Relaxed structures from a DFT study of interstitial Li at the C core of the 90° Shockley partial in SiC (F-43m)

They can include metastable forms and reference structures, such as a clean host or a free molecule. Learned potentials proposed many of the starting structures, and made any amorphous part.

The defect in the dipole's cell (C288LiSi288, charge -1), relaxed in r2SCAN:
577
Lattice="15.0888 -15.1411 0.0158 16.9147 15.1411 -0.0209 0 0 12.3218" pbc="T T T"
C 15.724 -12.929 0.022
Si 17.471 -12.289 0.019
C 12.078 -10.403 0.02
C 17.404 -10.405 0.011
Si 13.854 -9.776 0.016
C 8.465 -7.861 0.02
C 13.825 -7.887 0.01
Si 15.605 -7.266 0.007
Si 10.257 -7.225 0.008
C 15.617 -5.388 0.003
Si 6.603 -4.696 0.015
C 27.813 -2.857 0.038
C 6.524 -2.805 0.011
Si 2.877 -2.2 0.02
C 2.625 -0.312 0.043
C 14.263 -0.318 -0.002
C 29.333 -0.319 0.021
Si 0.823 0.32 0.02
Si 27.51 0.304 0.035
Si 6.057 0.359 0.022
C 16.297 2.196 -0.005
C 27.3 2.202 0.02
Si 18.115 2.809 -0.007
Si 23.69 2.797 0.045
Si 29.073 2.841 0.008
Si 12.834 2.903 -0.004
C 18.176 4.712 -0.001
C 23.62 4.707 0.026
C 12.875 4.772 0
Si 19.974 5.333 -0.002
Si 14.639 5.38 -0.002
Si 25.403 5.363 0.01
C 19.98 7.238 0.001
C 14.64 7.261 0.002
Si 11.101 7.875 0.008
Si 16.407 7.885 -0.001
Si 21.768 7.879 0.007
C 11.07 9.745 0.027
C 16.365 9.774 0
C 21.736 9.783 0
Si 12.809 10.396 0.014
Si 18.131 10.404 -0.002
C 18.033 12.294 -0.004
Si 14.454 12.93 0.007
Si 24.357 -2.275 0.076
Si 10.909 0.507 0.135
C 24.292 -0.385 0.151
Li 20.442 0.864 0.324
Si 8.815 0.51 1.167
C 21.823 -0.479 1.386
C 20.042 -10.371 1.531
C 16.489 -7.898 1.547
C 21.781 -7.884 1.531
Si 18.256 -7.269 1.543
Si 23.549 -7.279 1.538
C 18.262 -5.404 1.54
C 23.534 -5.431 1.537
C 12.958 -5.349 1.55
Si 20.031 -4.788 1.537
Si 9.367 -4.656 1.512
Si 14.758 -4.736 1.546
C 20.063 -2.945 1.531
C 9.403 -2.73 1.451
Si 21.798 -2.284 1.5
Si 16.649 -2.235 1.538
Si 11.327 -2.149 1.527
Si 18.626 0.194 1.531
Si 30.201 0.322 1.546
C 19.024 2.139 1.506
C 3.273 2.225 1.541
C 13.655 2.22 1.537
C 8.456 2.324 1.467
Si 15.441 2.841 1.534
Si 20.911 2.806 1.547
Si 4.994 2.902 1.52
Si 10.208 2.954 1.522
C 15.507 4.734 1.536
C 20.888 4.702 1.529
C 10.227 4.803 1.532
Si 6.707 5.403 1.505
Si 11.996 5.394 1.536
Si 17.292 5.354 1.534
C 22.685 7.25 1.549
C 11.99 7.261 1.543
C 17.3 7.251 1.538
Si 13.75 7.887 1.54
Si 19.081 7.88 1.538
C 13.711 9.767 1.544
C 19.046 9.779 1.539
Si 15.463 10.402 1.54
Si 20.825 10.425 1.539
C 15.371 12.289 1.537
Si 17.113 12.93 1.535
C 16.908 14.822 1.534
C 13.078 -12.924 1.568
Si 14.836 -12.293 1.564
C 14.755 -10.406 1.557
Si 11.175 -9.771 1.564
Si 16.518 -9.777 1.552
C 11.149 -7.865 1.553
Si 7.559 -7.225 1.563
Si 12.941 -7.244 1.552
C 7.552 -5.294 1.552
Si 25.267 -4.77 1.581
C 25.211 -2.886 1.625
C 3.828 -2.818 1.563
C 14.84 -2.849 1.55
Si 26.92 -2.22 1.591
Si 5.611 -2.146 1.574
C 5.344 -0.259 1.62
C 11.742 -0.298 1.587
C 16.816 -0.347 1.564
C 26.687 -0.335 1.622
Si 3.491 0.34 1.573
Si 13.486 0.327 1.557
C 24.592 2.153 1.633
Si 26.382 2.814 1.58
C 26.307 4.723 1.552
Si 22.7 5.326 1.562
Si 24.782 0.251 1.792
C 9.087 -0.274 2.893
Si 21.346 0.236 2.927
C 22.645 -3.013 3.041
Si 8.596 -2.101 3.024
Si 7.588 2.95 3.016
C 7.59 4.804 3.04
C 15.733 -12.928 3.105
Si 17.48 -12.289 3.102
C 12.088 -10.397 3.103
C 17.409 -10.407 3.092
Si 13.861 -9.77 3.098
Si 19.161 -9.765 3.083
C 8.454 -7.875 3.102
C 13.834 -7.879 3.091
C 19.136 -7.898 3.081
Si 15.614 -7.256 3.087
Si 20.899 -7.279 3.075
Si 10.247 -7.222 3.09
C 15.635 -5.371 3.085
C 20.895 -5.43 3.075
C 10.254 -5.297 3.076
Si 22.654 -4.833 3.069
Si 12.075 -4.701 3.09
Si 17.42 -4.746 3.079
Si 6.654 -4.638 3.098
C 17.501 -2.865 3.081
C 27.843 -2.874 3.098
C 12.146 -2.804 3.099
C 6.645 -2.671 3.097
Si 2.872 -2.202 3.098
Si 13.999 -2.193 3.094
Si 19.295 -2.248 3.07
C 19.497 -0.368 3.082
C 2.637 -0.311 3.098
C 14.249 -0.308 3.125
C 29.389 -0.319 3.087
Si 0.841 0.321 3.09
Si 16.049 0.313 3.106
Si 27.585 0.314 3.091
Si 10.858 0.351 3.09
C 21.728 2.137 3.08
C 11.021 2.242 3.057
C 16.301 2.203 3.071
C 27.326 2.209 3.111
C 5.833 2.35 3.072
Si 18.127 2.808 3.054
Si 12.799 2.86 3.071
Si 29.089 2.851 3.093
C 12.854 4.743 3.074
C 18.182 4.714 3.065
C 23.586 4.659 3.113
Si 19.979 5.343 3.073
Si 25.382 5.338 3.093
Si 9.351 5.41 3.066
Si 14.629 5.365 3.074
C 9.342 7.264 3.07
C 14.634 7.25 3.077
C 19.989 7.253 3.075
Si 11.104 7.878 3.08
Si 16.403 7.879 3.077
Si 21.783 7.898 3.083
C 11.078 9.744 3.09
C 16.363 9.769 3.078
C 21.766 9.824 3.079
Si 12.822 10.388 3.083
Si 18.128 10.401 3.078
C 18.031 12.292 3.075
Si 14.476 12.928 3.077
Si 24.324 -2.326 3.209
Si 6.019 0.5 3.223
Si 23.612 2.706 3.153
C 23.943 -0.51 3.632
C 22.332 -0.484 4.334
Si 8.109 0.513 4.255
Si 14.84 -12.294 4.649
C 14.757 -10.404 4.639
C 20.041 -10.367 4.632
Si 11.171 -9.771 4.64
Si 16.522 -9.772 4.633
C 11.149 -7.865 4.63
C 16.497 -7.887 4.628
C 21.784 -7.883 4.616
Si 18.267 -7.256 4.621
Si 23.55 -7.274 4.625
Si 7.551 -7.231 4.64
Si 12.943 -7.243 4.629
C 18.286 -5.38 4.619
C 23.541 -5.421 4.623
C 7.549 -5.3 4.638
C 12.967 -5.349 4.625
Si 20.062 -4.769 4.613
Si 9.362 -4.661 4.627
Si 14.769 -4.73 4.624
C 20.133 -2.899 4.61
C 3.81 -2.837 4.632
C 14.865 -2.843 4.625
C 9.394 -2.733 4.623
Si 21.909 -2.316 4.569
Si 26.965 -2.256 4.634
Si 16.678 -2.21 4.618
Si 5.576 -2.148 4.635
C 26.805 -0.361 4.597
C 16.904 -0.325 4.627
Si 18.719 0.293 4.601
Si 30.219 0.318 4.627
C 3.268 2.225 4.632
C 13.642 2.227 4.617
C 18.971 2.189 4.607
C 8.447 2.322 4.551
Si 15.438 2.846 4.611
Si 20.81 2.799 4.595
Si 4.991 2.908 4.625
Si 10.203 2.908 4.595
C 15.504 4.736 4.614
C 20.861 4.707 4.614
C 26.304 4.722 4.633
C 10.224 4.774 4.601
Si 22.671 5.324 4.632
Si 6.709 5.401 4.592
Si 11.99 5.384 4.614
Si 17.292 5.351 4.61
C 17.299 7.247 4.616
C 22.676 7.25 4.625
C 11.988 7.253 4.618
Si 13.75 7.878 4.618
Si 19.079 7.876 4.618
C 13.714 9.754 4.619
C 19.041 9.772 4.617
Si 15.465 10.396 4.62
Si 20.818 10.415 4.618
C 15.378 12.285 4.618
Si 17.121 12.928 4.619
C 16.933 14.823 4.62
C 13.081 -12.928 4.655
Si 25.295 -4.806 4.657
C 25.274 -2.957 4.69
Si 11.282 -2.15 4.654
C 5.169 -0.286 4.689
C 11.554 -0.264 4.698
Si 3.428 0.332 4.659
Si 13.413 0.344 4.654
C 24.604 2.131 4.724
Si 26.381 2.818 4.654
Si 25.036 0.246 4.921
C 7.826 -0.284 5.963
Si 21.507 0.259 5.99
Si 19.329 -2.227 6.138
Si 8.315 -2.137 6.097
C 19.617 -0.346 6.093
Si 27.591 0.27 6.134
C 21.71 2.156 6.115
C 5.884 2.254 6.149
Si 18.099 2.829 6.147
Si 7.597 2.936 6.103
C 7.588 4.79 6.125
Si 9.352 5.392 6.141
C 9.344 7.245 6.145
C 15.734 -12.927 6.19
Si 17.478 -12.285 6.184
C 12.074 -10.408 6.182
C 17.411 -10.399 6.174
Si 13.854 -9.774 6.179
Si 19.161 -9.743 6.164
C 8.451 -7.878 6.182
C 13.832 -7.88 6.172
C 19.144 -7.873 6.162
Si 15.616 -7.252 6.168
Si 20.912 -7.255 6.156
Si 10.247 -7.236 6.169
C 15.642 -5.364 6.165
C 20.927 -5.386 6.157
C 10.269 -5.325 6.155
Si 22.697 -4.781 6.162
Si 6.601 -4.696 6.176
Si 12.086 -4.712 6.164
Si 17.431 -4.736 6.159
C 22.748 -2.898 6.151
C 27.847 -2.909 6.172
C 6.523 -2.805 6.173
C 12.182 -2.821 6.162
C 17.527 -2.85 6.155
Si 2.88 -2.201 6.184
Si 14.02 -2.195 6.163
C 2.635 -0.313 6.212
C 14.274 -0.311 6.165
C 29.389 -0.334 6.165
Si 0.839 0.32 6.194
Si 16.08 0.319 6.154
Si 6.056 0.359 6.184
C 16.288 2.21 6.155
C 27.3 2.167 6.189
C 11.078 2.353 6.151
Si 23.568 2.753 6.195
Si 29.072 2.836 6.176
Si 12.833 2.908 6.156
C 18.169 4.723 6.156
C 23.568 4.681 6.176
C 12.874 4.776 6.157
Si 19.968 5.341 6.157
Si 25.368 5.335 6.169
Si 14.64 5.382 6.158
C 19.977 7.243 6.161
C 14.64 7.262 6.161
Si 11.106 7.86 6.164
Si 16.408 7.881 6.16
Si 21.765 7.879 6.164
C 11.081 9.72 6.182
C 16.366 9.77 6.162
C 21.734 9.783 6.16
Si 12.826 10.363 6.161
Si 18.132 10.401 6.161
C 18.036 12.291 6.162
Si 14.476 12.911 6.16
Si 24.521 -2.323 6.287
Si 10.901 0.51 6.297
C 25.065 -0.505 6.718
Si 8.811 0.511 7.328
C 26.59 -0.489 7.511
C 9.402 -2.731 7.611
C 22.143 -0.378 7.587
C 8.455 2.324 7.628
C 13.078 -12.932 7.728
Si 14.835 -12.294 7.726
C 14.755 -10.405 7.717
C 20.042 -10.371 7.692
Si 11.147 -9.8 7.72
Si 16.52 -9.771 7.713
C 11.138 -7.883 7.713
C 16.498 -7.886 7.707
C 21.781 -7.886 7.693
Si 12.936 -7.251 7.712
Si 18.267 -7.252 7.702
Si 23.548 -7.292 7.698
Si 7.551 -7.23 7.722
C 12.963 -5.35 7.709
C 18.288 -5.374 7.699
C 23.539 -5.448 7.699
C 7.55 -5.297 7.712
Si 20.063 -4.756 7.695
Si 9.365 -4.659 7.672
Si 14.769 -4.728 7.706
C 20.137 -2.877 7.685
C 3.827 -2.82 7.727
C 14.865 -2.837 7.705
Si 21.91 -2.271 7.677
Si 26.958 -2.325 7.717
Si 16.686 -2.208 7.695
Si 5.611 -2.147 7.737
Si 11.326 -2.148 7.686
C 11.737 -0.296 7.743
C 16.923 -0.322 7.682
Si 3.493 0.34 7.741
Si 13.478 0.333 7.713
Si 18.764 0.295 7.661
Si 30.193 0.314 7.707
C 3.276 2.225 7.705
C 13.654 2.227 7.697
C 18.979 2.186 7.684
Si 26.289 2.729 7.715
Si 20.816 2.79 7.677
Si 4.995 2.902 7.683
Si 15.44 2.851 7.7
Si 10.207 2.953 7.683
C 15.506 4.74 7.7
C 20.865 4.699 7.696
C 26.262 4.671 7.705
C 10.228 4.801 7.693
Si 22.67 5.325 7.717
Si 6.706 5.401 7.666
Si 11.996 5.39 7.699
Si 17.292 5.355 7.702
C 22.676 7.249 7.707
C 11.991 7.253 7.708
C 17.299 7.25 7.704
Si 13.75 7.88 7.705
Si 19.081 7.877 7.704
C 13.71 9.758 7.711
C 19.045 9.777 7.704
Si 15.462 10.395 7.704
Si 20.824 10.423 7.702
C 15.37 12.281 7.703
Si 17.112 12.927 7.701
C 16.903 14.819 7.703
Si 25.288 -4.842 7.759
C 25.264 -3.009 7.827
C 5.345 -0.26 7.784
C 24.404 2.11 7.776
Si 23.903 0.23 7.93
C 9.085 -0.275 9.053
Si 19.16 -9.764 9.243
C 19.135 -7.895 9.241
Si 15.613 -7.257 9.247
Si 20.897 -7.277 9.235
Si 10.244 -7.227 9.249
C 15.639 -5.37 9.243
C 20.896 -5.424 9.235
C 10.254 -5.3 9.234
Si 22.659 -4.846 9.231
Si 12.075 -4.701 9.248
Si 17.425 -4.74 9.24
C 22.662 -3.025 9.211
C 17.516 -2.857 9.234
Si 14.004 -2.191 9.245
Si 19.31 -2.235 9.229
Si 8.596 -2.102 9.184
C 19.541 -0.352 9.223
C 29.287 -0.332 9.205
Si 16.066 0.317 9.228
Si 21.347 0.255 9.16
Si 27.418 0.27 9.169
Si 10.857 0.351 9.249
C 21.695 2.144 9.229
C 11.021 2.242 9.218
C 16.3 2.207 9.236
C 27.274 2.171 9.231
C 5.833 2.349 9.234
Si 18.122 2.811 9.245
Si 29.057 2.824 9.234
Si 7.587 2.949 9.177
Si 12.799 2.86 9.234
C 12.854 4.743 9.24
C 18.181 4.715 9.243
C 7.589 4.801 9.201
Si 19.981 5.332 9.246
Si 25.371 5.334 9.248
Si 9.35 5.404 9.228
Si 14.628 5.366 9.242
C 19.99 7.247 9.245
C 9.341 7.255 9.232
C 14.631 7.252 9.246
Si 16.402 7.878 9.244
Si 21.781 7.896 9.247
C 16.36 9.769 9.246
C 21.766 9.822 9.241
Si 18.126 10.4 9.243
C 18.026 12.291 9.241
Si 14.457 12.92 9.237
C 15.731 -12.929 9.265
Si 17.479 -12.289 9.263
C 12.069 -10.417 9.257
C 17.407 -10.407 9.252
Si 13.85 -9.78 9.255
C 8.451 -7.879 9.259
C 13.83 -7.886 9.25
Si 6.653 -4.639 9.258
C 27.832 -2.886 9.279
C 12.148 -2.804 9.253
C 6.644 -2.672 9.258
Si 24.351 -2.355 9.348
Si 2.868 -2.204 9.261
C 2.629 -0.312 9.263
C 14.257 -0.306 9.257
Si 0.828 0.32 9.256
Si 23.564 2.765 9.304
C 23.567 4.686 9.275
Si 11.106 7.859 9.254
C 11.082 9.712 9.278
Si 12.817 10.373 9.257
Si 6.021 0.499 9.385
C 23.892 -0.526 9.675
C 22.412 -0.526 10.443
Si 8.11 0.513 10.416
Si 21.875 -2.334 10.739
C 16.854 -0.334 10.741
C 8.447 2.322 10.712
C 13.057 -12.933 10.8
Si 14.825 -12.302 10.801
C 14.748 -10.411 10.796
C 20.039 -10.369 10.792
Si 11.173 -9.771 10.797
Si 16.515 -9.778 10.792
C 11.15 -7.865 10.788
C 16.49 -7.895 10.787
C 21.78 -7.887 10.775
Si 18.26 -7.263 10.781
Si 23.546 -7.28 10.786
Si 7.555 -7.228 10.801
Si 12.941 -7.246 10.789
C 12.962 -5.353 10.782
C 18.273 -5.39 10.78
C 23.531 -5.43 10.787
C 7.551 -5.299 10.797
Si 20.046 -4.773 10.776
Si 25.278 -4.801 10.826
Si 9.364 -4.659 10.786
Si 14.762 -4.736 10.783
C 14.852 -2.85 10.776
C 20.103 -2.902 10.77
C 3.81 -2.838 10.793
C 9.395 -2.732 10.781
Si 11.284 -2.151 10.81
Si 16.661 -2.221 10.775
Si 26.927 -2.246 10.813
Si 5.576 -2.148 10.796
C 26.74 -0.352 10.775
C 5.169 -0.286 10.85
Si 18.679 0.241 10.781
Si 3.427 0.331 10.818
Si 13.422 0.34 10.802
Si 30.142 0.314 10.774
C 3.266 2.224 10.792
C 13.644 2.224 10.778
C 19.003 2.158 10.795
C 24.611 2.169 10.823
Si 15.44 2.839 10.777
Si 20.868 2.769 10.78
Si 26.381 2.826 10.791
Si 4.989 2.906 10.785
Si 10.203 2.907 10.757
C 15.505 4.732 10.78
C 20.878 4.688 10.795
C 26.309 4.729 10.785
C 10.223 4.773 10.765
Si 17.292 5.349 10.781
Si 22.682 5.333 10.808
Si 6.707 5.399 10.751
Si 11.99 5.381 10.782
C 11.988 7.249 10.792
C 17.299 7.246 10.782
C 22.68 7.254 10.792
Si 13.747 7.883 10.789
Si 19.08 7.874 10.782
C 13.706 9.765 10.797
C 19.042 9.771 10.78
Si 15.458 10.403 10.786
Si 20.818 10.414 10.78
C 15.361 12.294 10.785
Si 17.106 12.931 10.78
C 16.886 14.824 10.771
C 25.234 -2.941 10.867
C 11.559 -0.266 10.853
Si 24.974 0.274 10.915
C 7.828 -0.284 12.125
Si 22.544 0.174 12.231
Si 19.155 -9.751 12.324
C 19.133 -7.886 12.322
Si 20.899 -7.269 12.315
C 20.898 -5.413 12.317
C 10.272 -5.319 12.314
Si 17.396 -4.767 12.321
Si 22.657 -4.806 12.323
Si 12.086 -4.711 12.324
C 22.658 -2.959 12.311
C 17.457 -2.912 12.316
C 12.178 -2.822 12.321
Si 19.237 -2.271 12.313
Si 14.012 -2.201 12.32
Si 8.317 -2.137 12.257
C 19.24 -0.492 12.293
Si 16.068 0.301 12.304
C 21.914 2.138 12.29
C 5.884 2.254 12.309
C 11.079 2.351 12.312
Si 7.597 2.937 12.264
C 7.588 4.791 12.286
Si 9.352 5.396 12.303
C 9.343 7.251 12.308
